Computed values

HSE run on Ta3V3O13 (Cm), S atom occupying an O lattice site (S_{O}) (site 12 of 13), 1 of 26 replaced finished: energy of substitution = 4.53 eV
HSE run on HfAgZn (100) (I4mm), film thickness 7.6 Å finished: computed VBM–CBM gap = 0.00 eV
OFR2 run on K2RuOsO2Cl8 (P-1) finished: density of states N(E) averaged over approximately EF ± 0.4 eV = 0.491 states/eV per atom, spin polarization P close to the Fermi level = -42.26 %, maximum spin magnetic moment on a single atom = 1.170 μB
DD-PBE0 run on Cs2SeF2Cl4 (I4/mmm), Al atom occupying a Se lattice site (Al_{Se}), 1 of 4 replaced finished: computed largest gap near EF = 4.266 eV, total spin moment ms of the cell = 1 μB, maximum spin magnetic moment on a single atom = 0.173 μB
mTASK run on Na2NiPbO4 (P2/m), F atom occupying an O lattice site (F_{O}) (next to 3 Na, 2 Ni and 1 Pb), F doping level: 6.25% finished: total spin moment ms of the cell = 8.997 μB, maximum spin magnetic moment on a single atom = 1.741 μB
SCAN+rVV10 run on L12 trinickel silicide (311), film thickness 7.3 Å finished: density of states N(E) averaged over approximately EF ± 0.2 eV = 0.881 states/eV per atom
GGA-PBEsol run on In8Se3S (Cm) finished: longitudinal sound velocity vl (polycrystalline) = 3.166 km s⁻¹, polycrystalline transverse sound velocity = 1.713 km s⁻¹, elastic Debye temperature θD = 193.6 K
r²SCAN run on Mg5PdAl (P4/mmm), Cu atom occupying a Mg lattice site (Cu_{Mg}) (14-fold site), 1 of 20 replaced finished: density of states N(E) averaged over approximately EF ± 0.4 eV = 0.329 states/eV per atom
GGA-PBEsol run on La2YNi (P4mm) finished: elastic Debye temperature θD = 181.8 K
r²SCAN run on WAlO4 (C2/m), Ta substituting for Al, 16.7% Ta finished: cell length a = 9.215 Å, unit cell dimension b = 5.718 Å, unit-cell edge length c = 4.630 Å, mean distance between the dopant and its 6 nearest neighbours = 1.966 Å, relative change in volume per atom = 2.657 %
rev-vdW-DF2 run on Ta3Mo5 (Im-3m), neutral H interstitial, 32-atom cell, Ta-rich (remark: doubtful: it includes the strain energy of another functional's geometry) finished: formation enthalpy = 0.12 eV
r²SCAN run on Y3MnAl3Ge2 (P-62m) (remark: doubtful) finished: volume per atom = 19.7 Å^3/atom